Calculated properties

MoP (Cmcm) was studied in SevenNet-l3i5 (machine-learned potential), where its lowest Γ-point phonon frequency excluding acoustic modes (imaginary reported as negative) equals -94.23 cm-1.
Within M05, wolframite-type NiMoO4 (P2/c) (-3% biaxial strain in the (001) plane) (remark: not the ground state) is found to have a magnetic moment per atom of 0.33 μ_B/atom.
Na₃GaP₂O₈ (No. 12) was studied in PBEsol (remark: without LO-TO splitting), where its highest Γ-point phonon frequency equals 1156 cm-1.
Within rSCAN, Hf2C (P-31m) is found to have an average volume per atom of 16.0 Å^3/atom.
Zn₃SSe₂ (No. 9) was studied in LDA (remark: doubtful: it includes the strain energy of another functional's geometry), where its ΔEf equals -0.76 eV atom⁻¹.
Within r2SCAN, Cd₂SnSiN₄ (No. 82) (remark: doubtful) is found to have a ⟨ε∞⟩ of 6.304 and a mean long-wavelength refractive index of 2.511.
Within PBEsol, BaYSe2F (P4/mmm) (-2% biaxial strain in the (001) plane) (remark: without LO-TO splitting) is found to have a highest Γ-point phonon frequency of 423 cm-1.
InGa2Al (Pmmm) was studied in TM, where its calculated band gap equals 0.00 eV.
Within LAK, tetragonal indium(II) telluride (remark: doubtful: it includes the strain energy of another functional's geometry) is found to have a ΔEf of -0.40 eV atom⁻¹. Experiment gives it a formation enthalpy of -17.2 kcal/mol (298 K).
Hf₂GaAl₃ intermetallic (No. 166) was studied in PBEsol (remark: without LO-TO splitting), where its highest Γ-point phonon frequency equals 481 cm-1.
Within LDA, L12 Fe₃Ge (uniaxial strain ε = -3% along [111]) is found to have a lowest Γ-point phonon frequency excluding acoustic modes (imaginary reported as negative) of 162.8 cm-1.
Within PBEsol, PrAuGe (P63mc) is found to have a lattice parameter a of 4.445 Å, a unit-cell edge length c of 7.614 Å, a density ρ of 10.47 g/cm^3 and an average nearest-neighbour interatomic distance of 2.752 Å.
Within r²SCAN+rVV10, Mn2CoAl (F-43m) (+3% biaxial strain in the (110) plane) (remark: doubtful: the run may have ended in a false, metastable or unconverged electronic or spin state) is found to have an average volume per atom of 13.3 Å^3/atom.
Within HSE06, MnOs₂Al₃ intermetallic (No. 65) is found to have an average DOS within approximately ±0.4 eV of the Fermi level of 0.206 states/eV per atom and a largest local magnetic moment (spin contribution) of 3.929 μ_B.
InGa3P3As (Amm2) (+1% uniaxial strain along [001]) was studied in GFN1-xTB (tight binding) (remark: without LO-TO splitting), where its highest Γ-point phonon frequency equals 336 cm-1.
Within r²SCAN-L, In₂GaAsSb₂ (No. 119) is found to have an average volume per atom of 31.0 Å^3/atom.
Within Hartree-Fock, Mg₃ZnO₄ (magnesium zinc oxide) (No. 156) is found to have a calculated band gap of 12.40 eV.
ScZrGa₄ intermetallic (No. 216) was studied in MACE-MPA-0 (machine-learned potential), where its speed of sound (longitudinal, polycrystalline) equals 5.796 km/s, its transverse sound velocity vt of the polycrystalline aggregate equals 3.221 km/s and its elastic Debye temperature θD equals 412.4 K.
Within rev-vdW-DF2, Nb3Ta2Mo4 (P-3m1) (remark: doubtful) is found to have an average DOS within approximately ±0.2 eV of the Fermi level of 0.667 states/eV per atom.
NiPdAu₂Sn₈ intermetallic (No. 139) was studied in MACE-MPA-0 (machine-learned potential), where its average volume per atom equals 24.4 Å^3/atom.
BaCaScNbO₆ (No. 216) was studied in LDA, where its calculated band gap equals 2.65 eV.
Ga2BP3 (Cmc21) was studied in PBEsol, where its average volume per atom equals 16.8 Å^3/atom.
W₂CrMo₃ intermetallic (No. 38) was studied in revTPSS (remark: doubtful: it includes the strain energy of another functional's geometry), where its energy relative to the composition-weighted average of WCr₂ and WMo₂ in their I4/mmm forms equals 40.24 meV atom⁻¹.
TaNiSi4 (R-3m) was studied in PBEsol, where its ΔEf equals -0.28 eV atom⁻¹.